A pair made of substitutional aluminum on the silicon site and a vacancy on the nitrogen sublattice in sinoite (Si₂N₂O) (charge -1, spin 1/2, about C1 symmetry, nucleus: Si with 1 O at 1.65 Å and 2 N at 1.74 to 1.77 Å, 2.99 Å from the atom with the most spin) was studied in PBEsol on HSE06 geometries (remark: the isotropic part lacks core polarization), where its Si-29 contact hyperfine constant equals -606 MHz and its A_dip(²⁹Si) (A∥ = A_iso + 2A_dip) equals -29.1 MHz. loss of SiH₃ from gas-phase Rh(SiH₃)(CO)₃⁺ to form Rh(CO)₃⁺ was studied in ωB97M-V//ωB97X-D3(BJ) (remark: not checked against measurements), where its 0 K dissociation energy equals 2.11 eV. Within RPBE on rescaled PBEsol geometries, (0001) cleavage with H occupying interstitial sites on the fracture plane in Co (space group P6₃/mmc, No. 194) (Γ_H = 6.37 nm⁻² (1 per 3 primitive 2D cells), cell charge q = 0, cleaved between atomic planes spaced by 1.98 Å) is found to have a change in relaxed cleavage energy per hydrogen atom (energy of segregation from the crystal to the cleaved surface, negative means embrittlement) of -0.66 eV and a relative change in relaxed cleavage energy compared with the pristine crystal of -17.0 %. An O atom (bonded to 3 Ga at 1.88 to 1.92 Å) in amorphous phase of In-Ga-Zn-O with 4:2:3 cation stoichiometry (defect-free, melt-quenched sample 4) was studied in DFT-r2SCAN (remark: such values missed their lab check; a learned potential made the glass), where its ¹⁷O C_Q equals 5.49 MHz and its EFG tensor asymmetry equals 0.34.